Calculated properties

Formula & Space group & System & Functional & Remark & Result \\
\hline
La$_{2}$YRh$_{2}$ & P4/mbm & - & DFT-r2SCAN & - & average imaginary part of the interband relative permittivity (800–2500 nm) 40 \\
Pd$_{5}$SnSb & P4/mmm & - & DFT-r2SCAN & - & mean atoms-in-molecules (AIM) charge on Pd -0.28 e; mean atoms-in-molecules (AIM) charge on Sn 0.82 e; mean atoms-in-molecules (AIM) charge on Sb 0.58 e \\
Sr4PI5 & C2/m & - & r²SCAN+rVV10 & - & minimum Sr–P interatomic distance 3.02 Å; minimum Sr–I interatomic distance 3.24 Å \\
V2FeRh & P4/mmm & - & DFT-r2SCAN & - & electric field gradient V$_{zz}$ at V 0.64 ×10²¹ V/m²; electric field gradient asymmetry η at the vanadium nucleus 0.00; magnitude of C$_{Q}$(V) 0.799 MHz; highest pure quadrupole resonance frequency of vanadium 0.171 MHz; electric field gradient V$_{zz}$ at Fe 1.43 ×10²¹ V/m²; electric field gradient asymmetry η at the iron nucleus 0.00 \\
KSnBr$_{3}$ & Cmcm & 119Sn Mössbauer parameters & r²SCAN+rVV10 & - & Sn isomer shift relative to CaSnO$_{3}$ or SnO$_{2}$ 4.23 mm/s; quadrupole splitting ΔE$_{Q}$ of Sn 0.19 mm/s; electric field gradient V$_{zz}$ at Sn -2.15 ×10²¹ V/m²; electric field gradient asymmetry η at the tin nucleus 0.59 \\
La$_{2}$PtAuZn$_{4}$ & Amm2 & - & DFT-r2SCAN & - & atomic volume 20.1 Å^3/atom \\
BPSe$_{4}$ & I222 & - & r²SCAN+rVV10 & - & distance to the convex hull 65 meV/atom; atomisation energy per atom 3.54 eV atom⁻¹; mass density 3.95 g/cc \\
YCr4Cm3O12 & Pm & - & r²SCAN+U & - & valence-band effective DOS at room temperature 4.5e+20 per cm³; ΔE to next VB (same spin) 0.01 eV; energy spacing ΔE between the α- and β-spin valence-band tops 0.07 eV \\
Tm2CoIn8 & P4/mmm & - & DFT-r2SCAN & metallic, and in good metals electrons carry most of the heat & Pugh's ratio B/G 1.94; longitudinal sound velocity 3.59 km s⁻¹; shear sound velocity 1.99 km s⁻¹; average acoustic velocity 2.21 km s⁻¹; Debye temperature 234 K; minimum phonon thermal conductivity 0.53 W/(m K) \\
Hg$_{2}$InAlCl$_{4}$ & Cm & - & DFT-HSE06 & - & calculated band gap 1.00 eV \\
Ca$_{5}$Zn$_{4}$Sn & P4/mmm & - & DFT-r2SCAN & - & plasma frequency 5.14 eV; Fermi velocity v$_{F}$ (rms) 6.71 ×10⁵ m/s; ρ$_{0λ}$ product 13.5 ×10⁻¹⁶ Ω m²; smallest principal plasma frequency 4.17 eV; largest principal plasma frequency 5.57 eV; resistivity × MFP along the best axis 11.6 ×10⁻¹⁶ Ω m² \\
CsCoMo2O8 & C2/m & - & r²SCAN+U shifted to the HSE06 gap & - & absorption threshold for vertical transitions at α = 1 μm⁻¹ 3.95 eV; calculated absorption onset relative to the band gap 0.05 eV; absorption threshold for vertical transitions at α = 10 μm⁻¹ 4.43 eV; α$_{direct}$ at λ = 589 nm 0.00 per μm; ideal solar conversion efficiency of a 0.5 micron thick PV cell without phonon-assisted absorption 0.0 % \\
ScP5 & P21/m & - & DFT-r2SCAN & - & mean atoms-in-molecules (AIM) charge on Sc 1.73 e; mean atoms-in-molecules (AIM) charge on P -0.35 e \\
TiV$_{5}$Ir$_{2}$ & P-4m2 & - & DFT-r2SCAN & - & ε$_{2}$ at 3 eV excluding the intraband (Drude) term 17; ε$_{2}$ at 5 eV excluding the intraband (Drude) term 11 \\
C$_{6}$H$_{13}$Cl$_{2}$NO & P-1 & - & r²SCAN+rVV10 & - & electric field gradient V$_{zz}$ at O -18.9 ×10²¹ V/m²; electric field gradient asymmetry η at the oxygen nucleus 0.86; magnitude of C$_{Q}$(O) 11.7 MHz; highest pure quadrupole resonance frequency of oxygen 3.16 MHz; electric field gradient V$_{zz}$ at N -2.95 ×10²¹ V/m²; electric field gradient asymmetry η at the nitrogen nucleus 0.20 \\
TiMoN & P4/nmm & - & DFT-r2SCAN & - & λ at the reflectance dip 690 nm; reflectivity at the dip 54 % \\
Nb$_{6}$PtCu & Pm-3 & - & DFT-r2SCAN & - & elastic tensor component C$_{11}$ 371 GPa; elastic tensor component C$_{12}$ 110 GPa; elastic tensor component C$_{44}$ 60.8 GPa \\
Sr$_{3}$NbV$_{2}$O$_{9}$ & P2 & - & r²SCAN+U & - & largest on-site spin moment (sphere-integrated) 1.29 μB; ΔE (lowest non-altermagnetic order minus lowest altermagnetic order) -108 meV per magnetic atom \\
Ca(OH)Cl·4H$_{2}$O & P-1 & - & r²SCAN+rVV10 shifted to the HSE06 gap & - & static index of refraction (electronic only) 1.57; ε$_{∞}$ 2.46; 589 nm refractive index 1.58; Δn(λ → ∞) 0.021; birefringence at a wavelength of 589 nm 0.023; ν$_{d}$ 61 \\
CsCuAlF6 & Pnma & - & DFT-r2SCAN & - & electron effective mass along [100] 7.5 m_0; electron effective mass m$_{e}$* along the c direction 20 m_0; electron effective mass along b 39 m_0 \\
DyHg$_{3}$ & P6$_{3}$/mmc & - & DFT-r2SCAN & - & shear modulus of elasticity 19.1 GPa; E-modulus 52.7 GPa; Poisson's ratio 0.38; mass density 13.7 g/cc; inverse volume compressibility 71.2 GPa; elastic anisotropy (universal index) 0.48 \\
C$_{4}$H$_{10}$HgS$_{2}$ & C2/c & - & r²SCAN+rVV10 & - & S 3p orbital occupancy per atom 4.6; occupied S 3p band center relative to the valence band maximum -2.27 eV \\
C6H8N10S2Zn & P-1 & - & r²SCAN+rVV10 & - & effective mass of holes in a direction inclined at 11° to [1−11] 5.6 m_0; hole mass 19° off the a-axis 26 m_0 \\
Ra$_{2}$MgPtO$_{6}$ & Fm-3m & - & DFT-r2SCAN & - & local magnetic moment on Pt 0.54 μB; local magnetic moment on O 0.19 μB \\